Simulation summary

r2SCAN gives Sc-doped wurtzite AlN with Sc on 41.7% of cation sites (cell and ions relaxed to zero stress, one Al$_{28}$Sc$_{20}$N$_{48}$ SQS cell, single ferroelectric domain) (remark: uncertain, as one strain is very soft; functionals disagree widely) a d33 of 33.6 pm/V.
HSE06 ΔSCF on r2SCAN+rVV10 geometries predicts that a Cl atom (bonded to Al, and to Hf of the surface) of intact adsorbed AlCl3 on amorphous HfO$_{2}$ surface at a coverage of 6.7 OH per nm² (surface concentration Γ = 0.84 nm⁻²) (remark: its lab check passed, but had no case like this; one small patch, and a learned potential made the glass; a bond of the surface opens) has a Cl 2p3/2 binding energy (referenced to the vacuum level of the adsorbate-free surface, calibrated to one measured line) of 203.77 eV.
LDA predicts that polar orthorhombic (space group No. 29) HfO$_{2}$ with Zr on 50% of cation sites, the dopants arranged to fill adjacent cation planes normal to c in turn (uniform P → −P switching, polar ↔ spacer layer conversion, unstressed Hf$_{16}$Zr$_{16}$O$_{64}$ cell) (remark: the same calculation in r2SCAN+rVV10 missed its lab check; another path to the same state is lower; real films switch at far lower fields) has a forward-switching intrinsic E$_{c}$, from the steepest gradient of the energy–polarization path of 21.6 MV/cm and an E$_{c}$,int from the path's maximum slope, backward direction of 21.6 MV/cm.
ωB97M-V//ωB97X-D3(BJ) predicts that the electron-induced dipolar dissociation of gaseous Mo(NH$_{2}$)$_{2}$ into Mo(NH$_{2}$)⁺ and NH$_{2}$⁻ (remark: not checked against measurements) has a thermochemical onset at 0 K of 9.67 eV.
r2SCAN gives an O atom (bonded to 1 In and 3 Zn; 2.54 Å from the defect) at interstitial H (charge -1; as H on metal; nearest metals Zn at 1.6 Å, In at 2.1 Å, Zn at 2.6 Å, Zn at 2.7 Å and Zn at 3.1 Å) in a-InGaZnO (In:Ga:Zn = 3:1:2) (remark: not checked against measurements; a learned potential made the glass; usually not the lowest form at this charge; without the cell's charged background, about 0.2 eV higher per unit of positive charge; with the core hole its sign may differ) an initial-state O 1s core-level binding energy shift relative to the O average in the defect-free film of -0.24 eV and an initial-state ΔBE(O 1s) vs. the same atom without the defect of 0.07 eV.
PBEsol gives Ti substituting for Al at the metastable form of the coincidence interface of RuAl(110) with O-terminated α-quartz SiO2(0001) (Γ = 1/1.26 atoms/nm², 10:6 interface supercell, twisted by 0°, SiO$_{2}$ lattice strained 1.1% and -1%) (remark: not checked against measurements; an idealized interface, with no sites tried inside the SiO2; the partner has distorted; the clean interface may be only metastable; the interface was relaxed in a higher electronic state) a minimum segregation energy over all sites, relative to a substitutional site in bulk RuAl (negative if bound) of -0.04 eV.
B2GP-PLYP-D3(BJ)//ωB97X-D3(BJ) predicts that the gas-phase dissociation LaMe3 → LaMe2 + CH3 (remark: not checked against measurements) has a bond dissociation energy at 0 K of 2.64 eV.
HSE06 on r2SCAN geometries predicts that an O atom (bonded to 1 In, 1 Ga and 1 Zn; 3.26 Å from the defect) at an O vacancy (charge 0; the missing O was bonded to 1 In, 1 Ga and 2 Zn; nearest metals Ga at 1.5 Å, In at 1.9 Å, Zn at 2.4 Å, Zn at 2.5 Å and Zn at 3.6 Å) in low-density a-InGaZnO$_{4}$ model with ρ = 5.24 g·cm⁻³ (remark: such values missed their lab check; a learned potential made the glass) has a ¹⁷O NMR quadrupolar coupling parameter C_Q of 4.76 MHz.
PBEsol on r2SCAN+rVV10 geometries predicts that a cell of 16 MgO formula units in the NaCl structure with 8 Be substituting for Mg (one SQS realization, zero-stress geometry, s.g. P1, a ≤ b ≤ c in pseudocubic notation) (remark: not checked against measurements; the rock-salt cell is probably only metastable) has a site-averaged aa component of the O Born effective charge tensor of -1.91 e, an average O Born charge Z* parallel to b of -1.89 e and a mean O Born charge Z* parallel to the c axis of -1.91 e.
r2SCAN predicts that an O vacancy in an m-HfO$_{2}$(001) stack contacted on both sides by TaC(001) electrodes (monoclinic HfO$_{2}$ region, 6.3 Å away from the last atomic plane of the electrode at interface 1, bonded to 3×Hf, 7.5×10¹³ cm⁻²) (remark: one site in one model) has a defect charge q for the Fermi level at that of the electrode of 0.00 e, a change in the electrode's Bader electron count caused by the defect of -0.01 and a shortest Hf···Hf distance across the vacancy site of 3.32 Å.
r2SCAN gives the interstitial C-C pair in Rh (space group Fm-3m, cubic) (108-site supercell, C–C distance 4.67 Å, no shared host neighbors, each C coordinated by 6 Rh) (remark: not checked against measurements) an E$_{bind}$ (> 0 attractive, < 0 repulsive) of -0.029 eV.
r2SCAN+SOC + Boltzmann transport with a constant mean free path predicts that marcasite-type CuSe$_{2}$ (r2SCAN-relaxed structure, c < a < b) (remark: the same calculation in r2SCAN missed its lab check) has an ordinary low-field Hall coefficient R$_{H}$ for B ∥ a at 295 K (negative for electrons) of 0.820 ×10⁻¹⁰ m³/C, an ordinary Hall coefficient for B ∥ b and ω$_{cτ}$ ≪ 1 at 295 K (R$_{H}$ < 0 for electrons) of 1.93 ×10⁻¹⁰ m³/C, a low-field ordinary Hall coeff. (295 K, B ∥ c, n-type negative) of 3.24 ×10⁻¹⁰ m³/C and an orientation-averaged normal Hall coefficient at 295 K (low field, negative for n-type conduction) of 2.00 ×10⁻¹⁰ m³/C.